Relaxed structures from a DFT study of Cu at the coincidence interface of Mo(110) with N-terminated WC-type TaN(0001)

They can include metastable forms and reference structures, such as a clean host or a free molecule. Learned potentials proposed many of the starting structures, and made any amorphous part.

A periodic cell (CuMo88N56Ta42), relaxed in r2SCAN with the first 43 atoms held:
187
Lattice="0 7.7175 0 -13.6428 0 0 0.6107 1.8029 22.695" pbc="T T T"
Ta -2.503 2.002 19.205
Ta -5.38 2.527 19.199
Ta -0.578 4.255 19.222
Ta -3.467 4.739 19.202
Ta -6.343 5.292 19.223
Ta -1.54 6.986 19.209
Ta -4.421 7.488 19.194
Ta -7.311 8.058 19.226
Ta 0.396 9.234 19.241
Ta -8.296 3.112 19.259
Ta -11.268 3.704 19.316
Ta -9.288 5.874 19.284
Ta -12.262 6.477 19.276
Ta -10.272 8.638 19.3
N -6.949 1.996 20.497
N -7.91 4.771 20.52
N -5.987 6.945 20.514
N -8.869 7.511 20.513
N -9.873 2.564 20.58
N -13.005 3.226 20.629
N -2.207 3.646 20.614
N -5.044 4.138 20.58
N -0.305 5.943 20.621
N -3.147 6.373 20.606
N -12.034 8.201 20.637
N -1.248 8.647 20.626
N -4.09 9.1 20.596
N -10.993 5.407 20.696
Mo -2.553 1.939 22.058
Mo -5.4 2.187 22.071
Mo -0.736 4.326 22.074
Mo -3.5 4.634 22.053
Mo -12.505 6.724 22.143
Mo -1.613 6.983 22.061
Mo -4.436 7.294 22.051
Mo 0.211 9.377 22.099
Mo -10.798 1.793 22.237
Mo -8.129 2.03 22.219
Mo -9.119 4.539 22.16
Mo -6.352 4.677 22.176
Mo -9.86 7.12 22.222
Mo -7.203 7.239 22.205
Mo -11.783 4.179 22.285
Mo -2.371 1.403 1.631
Mo -7.851 1.483 1.625
Mo -5.089 1.482 1.613
Mo -3.273 4.013 1.609
Mo -6.005 4.058 1.609
Mo -1.455 6.505 1.644
Mo -6.916 6.632 1.628
Mo -4.182 6.611 1.604
Mo -11.491 3.928 1.747
Mo -0.554 3.906 1.685
Mo -8.779 4.026 1.656
Mo -12.412 6.47 1.738
Mo -9.673 6.579 1.738
Mo -13.316 1.314 1.758
Mo -10.586 1.394 1.763
Mo -9.644 2.693 3.938
Mo -6.926 2.748 3.878
Mo -4.202 2.748 3.866
Mo -1.488 2.731 3.91
Mo -13.307 5.272 3.942
Mo -7.825 5.298 3.9
Mo -5.105 5.331 3.872
Mo -2.393 5.31 3.888
Mo -8.734 7.851 3.929
Mo -6.016 7.902 3.869
Mo -3.293 7.884 3.877
Mo -0.58 7.858 3.934
Mo -12.401 2.694 3.97
Mo -10.561 5.26 3.951
Mo -11.478 7.832 3.97
Mo -7.816 1.404 6.128
Mo -5.11 1.434 6.077
Mo -2.387 1.456 6.12
Mo -8.735 3.974 6.14
Mo -6.017 3.998 6.082
Mo -3.291 4.032 6.106
Mo -9.649 6.544 6.144
Mo -6.915 6.557 6.114
Mo -4.198 6.596 6.108
Mo -1.48 6.598 6.133
Mo -13.31 1.441 6.174
Mo -10.568 1.402 6.157
Mo -11.482 3.984 6.165
Mo -0.579 4.022 6.161
Mo -12.4 6.571 6.171
Mo -4.183 2.77 8.277
Mo -7.861 5.182 8.347
Mo -5.122 5.293 8.344
Mo -8.749 7.755 8.337
Mo -3.272 7.962 8.334
Mo -9.645 2.604 8.352
Mo -6.918 2.622 8.351
Mo -12.361 2.682 8.418
Mo -1.472 2.81 8.422
Mo -10.549 5.193 8.378
Mo -13.269 5.297 8.416
Mo -2.373 5.396 8.37
Mo -11.45 7.788 8.402
Mo -6.008 7.825 8.393
Mo -0.561 7.922 8.412
Cu -4.39 7.18 10.482
Mo -10.271 1.023 10.645
Mo -13.176 1.42 10.639
Mo -2.475 1.763 10.595
Mo -5.322 2.544 10.646
Mo -11.235 3.742 10.644
Mo -0.488 4.1 10.63
Mo -3.399 4.509 10.612
Mo -9.319 6.003 10.649
Mo -12.221 6.447 10.64
Mo -1.461 6.789 10.602
Mo -7.351 8.161 10.644
Mo -8.33 3.237 10.654
Mo -6.385 5.359 10.652
N -2.122 3.598 12.04
N -5.111 4.215 12.031
N -1.166 8.561 12.044
N -4.102 1.503 12.096
N -7.068 2.064 12.059
N -9.962 2.631 12.072
N -12.853 3.105 12.066
N -8.05 4.832 12.075
N -10.928 5.369 12.067
N -0.184 5.828 12.056
N -3.085 6.327 12.056
N -6.154 6.968 12.094
N -9.012 7.597 12.077
N -11.892 8.099 12.066
Ta -2.488 1.984 13.442
Ta -3.456 4.75 13.432
Ta -1.513 6.934 13.441
Ta -4.439 7.509 13.371
Ta -13.204 1.452 13.469
Ta -5.412 2.563 13.451
Ta -8.345 3.147 13.479
Ta -11.258 3.687 13.485
Ta -0.527 4.192 13.462
Ta -6.405 5.336 13.462
Ta -9.324 5.906 13.487
Ta -12.231 6.43 13.478
Ta -7.373 8.094 13.467
Ta -10.291 8.658 13.486
N -4.11 1.443 14.875
N -7.041 2.023 14.915
N -9.965 2.584 14.938
N -12.874 3.115 14.922
N -2.156 3.652 14.889
N -5.087 4.212 14.896
N -8.019 4.784 14.926
N -10.937 5.334 14.938
N -0.206 5.864 14.908
N -3.139 6.409 14.868
N -6.063 6.976 14.892
N -8.994 7.544 14.933
N -11.906 8.085 14.93
N -1.182 8.613 14.899
Ta -2.486 2.001 16.321
Ta -5.41 2.553 16.325
Ta -0.538 4.219 16.345
Ta -3.461 4.756 16.316
Ta -6.385 5.314 16.339
Ta -1.513 6.969 16.327
Ta -4.434 7.511 16.302
Ta -7.361 8.076 16.348
Ta 0.435 1.468 16.359
Ta -8.337 3.12 16.369
Ta -11.26 3.68 16.392
Ta -9.313 5.88 16.382
Ta -12.234 6.434 16.376
Ta -10.287 8.64 16.387
N -4.102 1.437 17.746
N -3.135 6.406 17.748
N -7.025 2.005 17.769
N -9.962 2.574 17.829
N -12.887 3.143 17.808
N -2.165 3.659 17.762
N -5.074 4.197 17.756
N -8.004 4.768 17.791
N -10.942 5.336 17.84
N -0.219 5.89 17.788
N -6.043 6.957 17.755
N -8.985 7.527 17.805
N -11.916 8.101 17.82
N -1.192 8.633 17.772

A periodic cell (CuMo88N56Ta42), relaxed in r2SCAN with the first 43 atoms held:
187
Lattice="0 7.7175 0 -13.6428 0 0 0.6107 1.8029 22.695" pbc="T T T"
Ta -2.503 2.002 19.205
Ta -5.38 2.527 19.199
Ta -0.578 4.255 19.222
Ta -3.467 4.739 19.202
Ta -6.343 5.292 19.223
Ta -1.54 6.986 19.209
Ta -4.421 7.488 19.194
Ta -7.311 8.058 19.226
Ta 0.396 9.234 19.241
Ta -8.296 3.112 19.259
Ta -11.268 3.704 19.316
Ta -9.288 5.874 19.284
Ta -12.262 6.477 19.276
Ta -10.272 8.638 19.3
N -6.949 1.996 20.497
N -7.91 4.771 20.52
N -5.987 6.945 20.514
N -8.869 7.511 20.513
N -9.873 2.564 20.58
N -13.005 3.226 20.629
N -2.207 3.646 20.614
N -5.044 4.138 20.58
N -0.305 5.943 20.621
N -3.147 6.373 20.606
N -12.034 8.201 20.637
N -1.248 8.647 20.626
N -4.09 9.1 20.596
N -10.993 5.407 20.696
Mo -2.553 1.939 22.058
Mo -5.4 2.187 22.071
Mo -0.736 4.326 22.074
Mo -3.5 4.634 22.053
Mo -12.505 6.724 22.143
Mo -1.613 6.983 22.061
Mo -4.436 7.294 22.051
Mo 0.211 9.377 22.099
Mo -10.798 1.793 22.237
Mo -8.129 2.03 22.219
Mo -9.119 4.539 22.16
Mo -6.352 4.677 22.176
Mo -9.86 7.12 22.222
Mo -7.203 7.239 22.205
Mo -11.783 4.179 22.285
Mo -2.374 1.405 1.634
Mo -7.853 1.485 1.625
Mo -5.092 1.487 1.613
Mo -3.273 4.014 1.61
Mo -6.007 4.061 1.608
Mo -1.458 6.51 1.644
Mo -6.917 6.635 1.629
Mo -4.186 6.615 1.601
Mo -11.494 3.93 1.747
Mo -0.557 3.91 1.683
Mo -8.781 4.028 1.657
Mo -12.416 6.472 1.737
Mo -9.677 6.579 1.735
Mo -13.319 1.318 1.758
Mo -10.587 1.396 1.763
Mo -9.648 2.697 3.938
Mo -1.495 2.736 3.914
Mo -6.928 2.751 3.884
Mo -4.207 2.757 3.866
Mo -13.314 5.276 3.942
Mo -7.831 5.303 3.894
Mo -5.11 5.332 3.87
Mo -2.397 5.314 3.888
Mo -8.737 7.86 3.931
Mo -6.019 7.91 3.868
Mo -3.302 7.896 3.878
Mo -0.582 7.863 3.934
Mo -12.405 2.699 3.968
Mo -10.563 5.267 3.951
Mo -11.482 7.836 3.969
Mo -7.823 1.41 6.129
Mo -5.113 1.454 6.109
Mo -2.395 1.47 6.121
Mo -8.735 3.979 6.141
Mo -6.024 4.004 6.079
Mo -3.302 4.031 6.112
Mo -9.653 6.551 6.144
Mo -6.925 6.57 6.103
Mo -4.207 6.609 6.092
Mo -1.486 6.605 6.131
Mo -13.315 1.447 6.171
Mo -10.572 1.41 6.154
Mo -11.488 3.991 6.162
Mo -0.585 4.033 6.162
Mo -12.404 6.575 6.169
Mo -9.653 2.619 8.346
Mo -4.213 2.783 8.34
Mo -7.837 5.187 8.342
Mo -5.094 5.319 8.279
Mo -8.773 7.758 8.345
Mo -3.274 7.978 8.321
Mo -12.366 2.694 8.411
Mo -6.93 2.667 8.398
Mo -1.485 2.825 8.401
Mo -10.552 5.199 8.373
Mo -13.278 5.309 8.419
Mo -2.386 5.414 8.381
Mo -11.452 7.799 8.397
Mo -6.048 7.801 8.381
Mo -0.552 7.932 8.413
Mo -10.284 1.018 10.648
Mo -13.171 1.42 10.631
Mo -2.436 1.811 10.626
Cu -5.448 2.455 10.582
Mo -8.331 3.221 10.648
Mo -11.232 3.738 10.642
Mo -0.492 4.111 10.627
Mo -3.413 4.544 10.589
Mo -6.315 5.366 10.638
Mo -9.301 5.998 10.647
Mo -12.201 6.447 10.64
Mo -1.458 6.786 10.611
Mo -4.343 7.461 10.638
Mo -7.36 8.157 10.657
N -2.134 3.58 12.03
N -3.116 6.345 12.005
N -6.091 7.002 12.039
N -1.15 8.563 12.047
N -4.065 1.375 12.08
N -7.119 2.035 12.109
N -9.966 2.626 12.074
N -12.858 3.104 12.063
N -5.088 4.27 12.08
N -8.029 4.833 12.061
N -10.922 5.367 12.069
N -0.182 5.828 12.057
N -9.005 7.589 12.072
N -11.889 8.097 12.066
Ta -2.484 1.962 13.443
Ta -5.414 2.557 13.392
Ta -3.465 4.736 13.431
Ta -1.501 6.933 13.448
Ta -4.431 7.506 13.442
Ta -13.199 1.451 13.47
Ta -8.343 3.14 13.477
Ta -11.258 3.685 13.484
Ta -0.53 4.191 13.46
Ta -6.385 5.33 13.452
Ta -9.313 5.902 13.482
Ta -12.226 6.426 13.477
Ta -7.375 8.101 13.47
Ta -10.29 8.655 13.487
N -4.11 1.447 14.876
N -7.037 2.021 14.905
N -9.964 2.581 14.939
N -12.874 3.115 14.921
N -2.156 3.644 14.891
N -5.085 4.203 14.877
N -8.013 4.783 14.925
N -10.933 5.333 14.937
N -0.204 5.861 14.908
N -3.13 6.4 14.881
N -6.061 6.971 14.903
N -8.991 7.541 14.932
N -11.904 8.082 14.931
N -1.178 8.609 14.897
Ta -2.485 2 16.322
Ta -5.408 2.55 16.312
Ta -0.537 4.216 16.345
Ta -3.459 4.751 16.317
Ta -6.384 5.311 16.336
Ta -1.51 6.965 16.331
Ta -4.434 7.508 16.317
Ta -7.359 8.074 16.349
Ta 0.438 1.467 16.36
Ta -8.335 3.119 16.366
Ta -11.258 3.678 16.391
Ta -9.31 5.878 16.381
Ta -12.231 6.432 16.377
Ta -10.285 8.638 16.387
N -4.102 1.44 17.746
N -7.021 2.005 17.766
N -9.961 2.573 17.829
N -12.886 3.142 17.808
N -2.164 3.658 17.761
N -5.074 4.193 17.753
N -8.003 4.767 17.79
N -10.941 5.335 17.839
N -0.218 5.889 17.788
N -3.132 6.402 17.751
N -6.045 6.954 17.757
N -8.984 7.525 17.805
N -11.915 8.101 17.82
N -1.191 8.632 17.772

A periodic cell (CuMo88N56Ta42), relaxed in r2SCAN with the first 43 atoms held:
187
Lattice="0 7.7175 0 -13.6428 0 0 0.6107 1.8029 22.695" pbc="T T T"
Ta -2.503 2.002 19.205
Ta -5.38 2.527 19.199
Ta -0.578 4.255 19.222
Ta -3.467 4.739 19.202
Ta -6.343 5.292 19.223
Ta -1.54 6.986 19.209
Ta -4.421 7.488 19.194
Ta -7.311 8.058 19.226
Ta 0.396 9.234 19.241
Ta -8.296 3.112 19.259
Ta -11.268 3.704 19.316
Ta -9.288 5.874 19.284
Ta -12.262 6.477 19.276
Ta -10.272 8.638 19.3
N -6.949 1.996 20.497
N -7.91 4.771 20.52
N -5.987 6.945 20.514
N -8.869 7.511 20.513
N -9.873 2.564 20.58
N -13.005 3.226 20.629
N -2.207 3.646 20.614
N -5.044 4.138 20.58
N -0.305 5.943 20.621
N -3.147 6.373 20.606
N -12.034 8.201 20.637
N -1.248 8.647 20.626
N -4.09 9.1 20.596
N -10.993 5.407 20.696
Mo -2.553 1.939 22.058
Mo -5.4 2.187 22.071
Mo -0.736 4.326 22.074
Mo -3.5 4.634 22.053
Mo -12.505 6.724 22.143
Mo -1.613 6.983 22.061
Mo -4.436 7.294 22.051
Mo 0.211 9.377 22.099
Mo -10.798 1.793 22.237
Mo -8.129 2.03 22.219
Mo -9.119 4.539 22.16
Mo -6.352 4.677 22.176
Mo -9.86 7.12 22.222
Mo -7.203 7.239 22.205
Mo -11.783 4.179 22.285
Mo -2.375 1.405 1.631
Mo -7.848 1.483 1.629
Mo -5.091 1.484 1.616
Mo -3.273 4.01 1.617
Mo -6.007 4.059 1.607
Mo -1.459 6.512 1.64
Mo -6.918 6.632 1.627
Mo -4.18 6.609 1.609
Mo -11.492 3.928 1.747
Mo -0.556 3.908 1.686
Mo -8.779 4.025 1.658
Mo -12.416 6.473 1.737
Mo -9.674 6.577 1.738
Mo -13.318 1.315 1.758
Mo -10.586 1.395 1.764
Mo -9.644 2.693 3.937
Mo -1.489 2.728 3.913
Mo -6.923 2.752 3.889
Mo -4.204 2.755 3.864
Mo -13.315 5.275 3.944
Mo -7.817 5.294 3.907
Mo -5.109 5.333 3.867
Mo -2.391 5.311 3.888
Mo -8.734 7.855 3.93
Mo -6.012 7.903 3.869
Mo -3.301 7.892 3.884
Mo -0.594 7.869 3.946
Mo -12.405 2.697 3.97
Mo -10.56 5.263 3.95
Mo -11.481 7.834 3.968
Mo -7.821 1.4 6.13
Mo -5.12 1.436 6.112
Mo -8.733 3.972 6.142
Mo -5.985 3.975 6.12
Mo -3.285 4.06 6.076
Mo -9.654 6.543 6.141
Mo -6.921 6.555 6.097
Mo -4.203 6.597 6.103
Mo -1.486 6.612 6.143
Mo -13.308 1.438 6.165
Mo -10.57 1.404 6.156
Mo -2.422 1.499 6.158
Mo -11.487 3.987 6.162
Mo -0.58 4.032 6.161
Mo -12.403 6.574 6.168
Mo -9.66 2.61 8.346
Cu -4.087 2.832 8.298
Mo -7.846 5.182 8.326
Mo -5.123 5.305 8.301
Mo -8.748 7.757 8.333
Mo -6.02 7.799 8.341
Mo -3.302 7.972 8.34
Mo -6.9 2.641 8.416
Mo -12.364 2.686 8.406
Mo -1.444 2.804 8.391
Mo -10.547 5.193 8.374
Mo -13.277 5.31 8.415
Mo -2.405 5.383 8.373
Mo -11.452 7.794 8.396
Mo -0.568 7.919 8.405
Mo -10.269 1.032 10.636
Mo -13.171 1.416 10.628
Mo -2.472 1.785 10.575
Mo -5.379 2.546 10.603
Mo -8.342 3.242 10.635
Mo -11.249 3.749 10.637
Mo -0.497 4.109 10.611
Mo -3.426 4.592 10.619
Mo -6.366 5.374 10.636
Mo -9.311 6.015 10.639
Mo -12.205 6.451 10.636
Mo -1.448 6.789 10.605
Mo -4.386 7.378 10.637
Mo -7.349 8.166 10.653
N -4.122 1.387 12.016
N -7.046 2.076 12.042
N -2.14 3.588 12.027
N -5.118 4.201 12.022
N -3.12 6.329 12.011
N -1.173 8.566 12.022
N -9.958 2.635 12.065
N -12.86 3.105 12.058
N -8.04 4.842 12.06
N -10.92 5.377 12.065
N -0.185 5.831 12.054
N -6.095 6.996 12.053
N -8.995 7.607 12.066
N -11.886 8.103 12.064
Ta -2.487 1.967 13.43
Ta -5.413 2.55 13.439
Ta -3.464 4.723 13.437
Ta -1.509 6.936 13.442
Ta -4.441 7.494 13.443
Ta -13.204 1.453 13.461
Ta -8.339 3.149 13.469
Ta -11.257 3.69 13.477
Ta -0.534 4.192 13.453
Ta -6.398 5.328 13.456
Ta -9.314 5.91 13.478
Ta -12.229 6.433 13.473
Ta -7.368 8.102 13.466
Ta -10.285 8.664 13.48
N -4.11 1.442 14.876
N -7.037 2.022 14.904
N -9.962 2.586 14.931
N -12.875 3.116 14.915
N -2.158 3.643 14.881
N -5.087 4.204 14.884
N -8.015 4.785 14.917
N -10.934 5.336 14.932
N -0.207 5.863 14.902
N -3.133 6.397 14.878
N -6.064 6.971 14.896
N -8.99 7.546 14.926
N -11.904 8.087 14.924
N -1.183 8.612 14.887
Ta -2.485 1.998 16.32
Ta -5.409 2.55 16.323
Ta -0.536 4.217 16.341
Ta -3.46 4.751 16.319
Ta -6.386 5.311 16.338
Ta -1.511 6.966 16.328
Ta -4.433 7.507 16.319
Ta -7.361 8.075 16.349
Ta 0.437 1.468 16.355
Ta -8.337 3.12 16.364
Ta -11.259 3.68 16.388
Ta -9.312 5.881 16.378
Ta -12.232 6.434 16.373
Ta -10.286 8.641 16.384
N -4.101 1.438 17.746
N -3.132 6.402 17.749
N -7.024 2.005 17.766
N -9.961 2.575 17.826
N -12.887 3.143 17.804
N -2.164 3.657 17.759
N -5.074 4.196 17.754
N -8.004 4.768 17.787
N -10.942 5.336 17.837
N -0.218 5.889 17.785
N -6.045 6.954 17.755
N -8.985 7.527 17.802
N -11.915 8.102 17.817
N -1.192 8.632 17.769

A periodic cell (CuMo88N56Ta42), relaxed in r2SCAN with the first 43 atoms held:
187
Lattice="0 7.7175 0 -13.6428 0 0 0.6107 1.8029 22.695" pbc="T T T"
Ta -2.503 2.002 19.205
Ta -5.38 2.527 19.199
Ta -0.578 4.255 19.222
Ta -3.467 4.739 19.202
Ta -6.343 5.292 19.223
Ta -1.54 6.986 19.209
Ta -4.421 7.488 19.194
Ta -7.311 8.058 19.226
Ta 0.396 9.234 19.241
Ta -8.296 3.112 19.259
Ta -11.268 3.704 19.316
Ta -9.288 5.874 19.284
Ta -12.262 6.477 19.276
Ta -10.272 8.638 19.3
N -6.949 1.996 20.497
N -7.91 4.771 20.52
N -5.987 6.945 20.514
N -8.869 7.511 20.513
N -9.873 2.564 20.58
N -13.005 3.226 20.629
N -2.207 3.646 20.614
N -5.044 4.138 20.58
N -0.305 5.943 20.621
N -3.147 6.373 20.606
N -12.034 8.201 20.637
N -1.248 8.647 20.626
N -4.09 9.1 20.596
N -10.993 5.407 20.696
Mo -2.553 1.939 22.058
Mo -5.4 2.187 22.071
Mo -0.736 4.326 22.074
Mo -3.5 4.634 22.053
Mo -12.505 6.724 22.143
Mo -1.613 6.983 22.061
Mo -4.436 7.294 22.051
Mo 0.211 9.377 22.099
Mo -10.798 1.793 22.237
Mo -8.129 2.03 22.219
Mo -9.119 4.539 22.16
Mo -6.352 4.677 22.176
Mo -9.86 7.12 22.222
Mo -7.203 7.239 22.205
Mo -11.783 4.179 22.285
Mo -2.37 1.388 1.635
Mo -7.848 1.472 1.626
Mo -5.087 1.471 1.612
Mo -6.005 4.047 1.609
Mo -3.266 3.997 1.613
Mo -1.453 6.494 1.64
Mo -6.909 6.62 1.631
Mo -4.181 6.598 1.607
Mo -11.49 3.918 1.748
Mo -0.552 3.898 1.68
Mo -8.775 4.016 1.658
Mo -12.409 6.456 1.734
Mo -9.672 6.568 1.74
Mo -13.316 1.301 1.761
Mo -10.582 1.382 1.763
Mo -9.641 2.668 3.941
Mo -6.91 2.715 3.892
Mo -4.199 2.726 3.861
Mo -1.482 2.708 3.906
Mo -7.82 5.27 3.901
Mo -5.098 5.297 3.869
Mo -2.392 5.285 3.892
Mo -8.727 7.824 3.93
Mo -0.571 7.83 3.927
Mo -6.01 7.879 3.876
Mo -3.289 7.858 3.874
Mo -12.4 2.673 3.969
Mo -10.557 5.238 3.951
Mo -13.318 5.258 3.953
Mo -11.477 7.81 3.972
Mo -7.812 1.362 6.135
Mo -5.072 1.367 6.113
Mo -2.37 1.442 6.08
Mo -8.734 3.934 6.136
Mo -6.011 3.946 6.079
Mo -3.286 3.985 6.114
Mo -9.646 6.508 6.146
Mo -6.905 6.509 6.117
Mo -4.206 6.541 6.114
Mo -13.304 1.411 6.17
Mo -10.565 1.371 6.159
Mo -11.48 3.957 6.166
Mo -0.572 3.996 6.158
Mo -12.388 6.536 6.166
Mo -1.503 6.596 6.17
Mo -6.922 2.562 8.337
Mo -4.196 2.691 8.285
Mo -7.835 5.135 8.327
Mo -5.096 5.191 8.325
Mo -8.746 7.704 8.335
Cu -3.159 7.927 8.298
Mo -9.633 2.562 8.358
Mo -12.35 2.66 8.414
Mo -1.483 2.744 8.388
Mo -10.537 5.158 8.383
Mo -13.284 5.269 8.412
Mo -2.382 5.346 8.362
Mo -5.976 7.732 8.418
Mo -11.441 7.758 8.397
Mo -0.519 7.877 8.404
Mo -10.29 1.039 10.637
Mo -13.18 1.417 10.619
Mo -2.47 1.858 10.619
Mo -5.396 2.62 10.634
Mo -8.352 3.278 10.641
Mo -11.247 3.747 10.638
Mo -0.492 4.091 10.612
Mo -3.43 4.619 10.632
Mo -6.383 5.413 10.648
Mo -9.314 6.027 10.637
Mo -12.216 6.437 10.634
Mo -1.506 6.802 10.582
Mo -4.407 7.514 10.598
Mo -7.378 8.215 10.636
N -4.146 1.452 12.017
N -2.152 3.6 12.019
N -5.126 4.248 12.045
N -0.21 5.844 12.031
N -3.153 6.364 12.012
N -6.081 7.044 12.034
N -1.175 8.582 12.034
N -7.08 2.099 12.056
N -9.962 2.651 12.065
N -12.866 3.113 12.059
N -8.038 4.87 12.064
N -10.928 5.382 12.065
N -9.001 7.621 12.064
N -11.898 8.105 12.061
Ta -2.497 1.986 13.44
Ta -3.473 4.752 13.441
Ta -1.52 6.952 13.437
Ta -4.445 7.522 13.434
Ta -13.212 1.463 13.46
Ta -5.431 2.583 13.45
Ta -8.35 3.17 13.474
Ta -11.266 3.702 13.479
Ta -0.543 4.205 13.451
Ta -6.403 5.357 13.459
Ta -9.322 5.927 13.478
Ta -12.239 6.441 13.469
Ta -7.374 8.123 13.461
Ta -10.294 8.674 13.478
N -4.117 1.458 14.88
N -7.046 2.039 14.907
N -9.969 2.596 14.932
N -12.882 3.126 14.914
N -2.164 3.658 14.883
N -5.094 4.225 14.89
N -8.022 4.801 14.92
N -10.941 5.347 14.931
N -0.215 5.875 14.898
N -3.141 6.416 14.876
N -6.067 6.991 14.895
N -8.996 7.559 14.925
N -11.911 8.095 14.922
N -1.189 8.623 14.888
Ta -2.489 2.008 16.322
Ta -5.414 2.562 16.326
Ta -0.541 4.226 16.34
Ta -3.464 4.762 16.32
Ta -6.39 5.324 16.34
Ta -1.515 6.975 16.327
Ta -4.438 7.519 16.317
Ta -7.366 8.086 16.348
Ta 0.433 1.476 16.355
Ta -8.342 3.13 16.366
Ta -11.264 3.688 16.388
Ta -9.317 5.89 16.378
Ta -12.237 6.441 16.372
Ta -10.291 8.649 16.383
N -4.103 1.444 17.747
N -3.134 6.408 17.749
N -7.027 2.01 17.767
N -9.964 2.579 17.826
N -12.889 3.147 17.804
N -2.166 3.662 17.759
N -5.076 4.202 17.755
N -8.006 4.774 17.788
N -10.944 5.34 17.837
N -0.221 5.893 17.785
N -6.047 6.961 17.755
N -8.987 7.532 17.802
N -11.918 8.105 17.816
N -1.194 8.636 17.769
